crystal & case & method & remark & ground-state Bader charge of Si [e] & final-state Bader charge of Si, including the core-hole charge [e] \\
\hline
bare (0001)-oriented β-Si$_3$N$_4$ surface & surface Si atom (bonded to 3 N, and to Cl of the adsorbate; 0.3 Å below the adsorbate-free surface's top heavy atom) beside reacted BCl3 (split into BCl2 (on N and Si) and Cl (on Si)), surface concentration Γ = 0.67 nm⁻² & r2SCAN on r2SCAN+rVV10 geometries & the surface is metastable, as it has a lower form; other products may be lower & 2.97 & 2.76 \\